First-principles data

Calculations on a two-dimensional structure of GeSb₂Se₂Te₂ with r²SCAN yield a valence band maximum below the vacuum level of 4.9 eV.